r2SCAN meta-GGA gives the (100) facet of tetragonal GaIrZr4 [I422] (16.5 Å film) a work function of 3.26 eV. HSE06 hybrid DFT gives a (100) film of Zr4N5 (about 11 Å thick, with P for the outermost N) a work function of 4.16 eV. DFT (PBEsol) gives the (11-20) surface of UV2O6 [P-31m] (9.9 Å film) (remark: doubtful) a work function of 4.45 eV. DFT (PBEsol) gives the (110) surface of Zr2TiAu [P4/mmm] (4.4 Å film) a work function of 3.91 eV. r2SCAN meta-GGA predicts that the (001) facet of monoclinic GaPd6Ca2 [C2/m] (17.6 Å film) has a work function of 4.76 eV. HSE06 hybrid DFT gives the (010) facet of monoclinic Cu3Ni2Pt [Cm] (7.8 Å film) (remark: doubtful) a work function of 4.25 eV. DFT (PBEsol) gives the (110) surface of Ti3Sn [Cmcm] (10.0 Å film) a work function of 4.59 eV. r²SCAN+D4 gives a substitutional oxygen dopant (O_P) in a sheet of P (1 in 48) (remark: doubtful) a work function of 4.86 eV.